Crystal, Space group, System, Functional, Remark, Result
PtCoO2, R-3m, +3% biaxial strain in the (10-10) plane, OFR2, -, "mean Fermi velocity 4.455 10⁵ m/s; energy relative to the unstrained cell 29.07 meV/atom; mean in-plane stress, positive in tension 14.71 GPa"
TaGe, "Cmcm, no. 63", using the HfGe cell parameters, PBEsol, doubtful, mean Fermi velocity 4.740 10⁵ m/s
metallic rhodium, "P6_3/mmc, no. 194", -, r2SCAN+rVV10, -, mean Fermi velocity 4.367 10⁵ m/s
MoSi, "P4/nmm, no. 129", -, revTPSS, doubtful, mean Fermi velocity 4.255 10⁵ m/s